First-principles data

1. Mg3Rh2Pd2Bi in P4/nmm, (001) surface: r²SCAN surface formation energy 0.12 J/m2
2. Zr24IrO47 in P1, (001) surface: PBEsol surface formation energy 1.44 J/m2
3. hexagonal PtTl in P6/mmm, hexagonal, (10-12) facet: r2SCAN+rVV10 surface formation energy 1.00 J/m2
4. Zr2Si in I4/mcm, (101) surface: r²SCAN surface formation energy 2.10 J/m2
5. orthorhombic Ru₂Si in Pnma, orthorhombic, (010) facet: r²SCAN surface formation energy 2.39 J/m2
6. tetragonal Bi₂NiO₄ in P4/ncc, tetragonal, (102) facet, non-spin-polarized: r2SCAN+U surface formation energy 0.68 J/m2
7. orthorhombic ErPdGa₂ in Cmcm, orthorhombic, (010) facet, alternate slab termination: r²SCAN surface formation energy 1.29 J/m2
8. monoclinic Li₄Lu₅Zr₁₀N₂₀ in C2/m, monoclinic, (001) facet: PBEsol surface formation energy 0.55 J/m2
9. orthorhombic Ca₃Mo₂O₉ in Pnma, orthorhombic, (103) facet: r²SCAN (remark: perhaps lowered by a distortion) surface formation energy 0.48 J/m2
10. rhombohedral KInTe₂ in R-3m, rhombohedral, (10-11) facet: r2SCAN+rVV10 (remark: perhaps lowered by a distortion) surface formation energy 0.32 J/m2
11. tetragonal Cu₂InBS₄ in I-4, tetragonal, (211) facet: r²SCAN (remark: may be polar) surface formation energy 0.55 J/m2
12. rhombohedral YSI in R3m, rhombohedral, (11-20) facet: r2SCAN+rVV10 surface formation energy 0.72 J/m2
13. monoclinic NaSc₂HfTaN₅ in Cm, monoclinic, (101) facet: r²SCAN surface formation energy 1.20 J/m2
14. tetragonal iridium monosulfide (IrS) in P4₂/mmc, tetragonal, (210) facet: r2SCAN+rVV10 (remark: perhaps lowered by a distortion) surface formation energy 0.80 J/m2
15. rhombohedral Li₃Y₇Ge₂S₈ in R3m, rhombohedral, (0001) facet: r²SCAN surface formation energy 0.44 J/m2
16. monoclinic Pt₂Sc₂O₇ in C2/c, monoclinic, (31-5) facet: r²SCAN (remark: may be polar) surface formation energy 1.58 J/m2